Simulation summary

Al2BaSi2 in I4/mmm; r²SCAN; C11 97.7 GPa; C12 41.3 GPa; C13 41.0 GPa; C33 45.3 GPa; C44 30.1 GPa; C66 40.8 GPa
C12H8O3S in P-1; r2SCAN+rVV10; C24 1.0 GPa; C25 -0.1 GPa; C26 -4.8 GPa; C34 -0.9 GPa; C35 -0.9 GPa; C36 0.1 GPa
Pd3SbAs in C2/m; r²SCAN; C44 31.7 GPa; C55 55.6 GPa; C66 11.2 GPa; C15 -0.6 GPa; C25 15.9 GPa; C35 -3.6 GPa
GaAgSeS in Cc; r²SCAN; C44 23.5 GPa; C55 23.6 GPa; C66 14.0 GPa; C15 -6.1 GPa; C25 1.1 GPa; C35 -3.6 GPa